crystal	system	functional	remark	result
unsupported (110) slab of rutile SnO2 (space group P42/mnm) containing 6 cation layers	p(2×1), clean surfaces, 2 substitutional N at O sites with 1 O vacancy per 43 Å² cell, dopants in the second cation layer from the surface	one-shot HSE06 on r²SCAN+rVV10 orbitals and geometries	not checked against measurements; the k-mesh can miss a band edge	ionisation energy (face near the dopants) 8.63 eV; ionisation energy (far face) 8.44 eV; electron affinity (face near the dopants) 6.59 eV; electron affinity (far face) 6.40 eV; computed band gap (counting any surface states) 2.0 eV
a free-standing (-111) film of 6 cation layers cut from monoclinic (P21/c) ZrO2	2×1 cell, bare, doped with 2 La for Zr and 1 O vacancy per 89 Å² cell, dopants in the middle layers	one-shot HSE06 on r²SCAN+rVV10 orbitals and geometries	not checked against measurements; the k-mesh can miss a band edge	ionisation energy (face with the higher vacuum level) 7.61 eV; ionisation energy (face with the lower vacuum level) 7.29 eV; electron affinity (face with the higher vacuum level) 2.64 eV; electron affinity (face with the lower vacuum level) 2.32 eV; computed band gap (counting any surface states) 5.0 eV
unsupported (010) nanosheet comprising 5 cationic layers of m-HfO2 (P21/c)	clean slab	one-shot HSE06 on r²SCAN+rVV10 orbitals and geometries	this method missed its lab check; the k-mesh can miss a band edge	ionisation energy (from the bulk band edge, mean of both faces) 8.97 eV
a free-standing (101) film of 3 cation layers cut from tetragonal (P42/nmc) Hf0.5Zr0.5O2	indexed on a 3.6 × 3.6 × 5.2 Å cell, Hf and Zr in alternate planes, with 4 × (O replaced by 2 F) on each face per 45 Å² cell	HSE06 on r²SCAN+rVV10 geometries	this method missed its lab check; it may have no barrier to the lower form; only metastable; the k-mesh can miss a band edge	ionisation energy (from the bulk band edge, face with the higher vacuum level) 11.37 eV; ionisation energy (from the bulk band edge, face with the lower vacuum level) 11.30 eV
unsupported (101) slab of rutile TiO2 (space group P42/mnm) containing 6 cation layers	p(2×1), 1 × (3 O → 2 N) per face per 50 Å² cell	r²SCAN+rVV10	the same calculation in HSE06 missed its lab check; the k-mesh can miss a band edge	ionisation energy (from the bulk band edge, mean of both faces) 7.40 eV
free-standing (111)-cut slab of CaF₂-type CeO2 (Fm-3m) containing 5 cation planes	adsorbate density 3 HF/51 Å² on each face	one-shot HSE06 on r²SCAN+rVV10 orbitals and geometries	this method missed its lab check; sensitive to the arrangement of H; the k-mesh can miss a band edge	ionisation energy (from the bulk band edge, mean of both faces) 8.50 eV
a free-standing (111) film of 6 cation layers cut from monoclinic (P21/c) ZrO2	bare, doped with 2 N for O and 1 O vacancy per 49 Å² cell, dopants in the outermost cation layer	one-shot HSE06 on r²SCAN+rVV10 orbitals and geometries	not checked against measurements; the k-mesh can miss a band edge	ionisation energy (face near the dopants) 6.64 eV; ionisation energy (far face) 7.31 eV; electron affinity (face near the dopants) 1.98 eV; electron affinity (far face) 2.66 eV; computed band gap (counting any surface states) 4.7 eV
a free-standing (-111) film of 6 cation layers cut from monoclinic (P21/c) Hf0.5Zr0.5O2	Hf and Zr in alternate planes, bare, doped with 2 Sm for Hf and 1 O vacancy per 44 Å² cell, dopants in the outermost cation layer	one-shot HSE06 on r²SCAN+rVV10 orbitals and geometries	not checked against measurements; the k-mesh can miss a band edge; 4f levels left out	ionisation energy (face near the dopants) 6.32 eV; ionisation energy (far face) 7.59 eV; electron affinity (face near the dopants) 1.43 eV; electron affinity (far face) 2.69 eV; computed band gap (counting any surface states) 4.9 eV
7-cation-layer free-standing (0001) slab of hexagonal wurtzite ZnO (P63mc)	2×2 cell of 36 Å², terminated by 2 OH⁻ (positive face) and 2 H⁺ (negative face), with 1 Zn replaced by Mg in the surface cation layer at the positive face	one-shot HSE06 on r²SCAN+rVV10 orbitals and geometries	not checked against measurements; sensitive to the arrangement of H; the k-mesh can miss a band edge	ionisation energy (polarization's positive face) 5.23 eV; ionisation energy (polarization's negative face) 5.76 eV; electron affinity (polarization's positive face) 2.60 eV; electron affinity (polarization's negative face) 3.13 eV; computed band gap (counting any surface states) 2.6 eV
a free-standing (001) film of 6 cation layers cut from polar orthorhombic (Pca21) ZrO2	polar axis c, 1×2 cell, with 2 × (OH⁻ added on the positive face and H⁺ added on the negative face), doped with 1 Ba for Zr and 1 O vacancy per 53 Å² cell, dopants in the middle layers	one-shot HSE06 on r²SCAN+rVV10 orbitals and geometries	not checked against measurements; sensitive to the arrangement of H; the k-mesh can miss a band edge	ionisation energy (polarization's positive face) 7.16 eV; ionisation energy (polarization's negative face) 6.56 eV; electron affinity (polarization's positive face) 2.19 eV; electron affinity (polarization's negative face) 1.59 eV; computed band gap (counting any surface states) 5.0 eV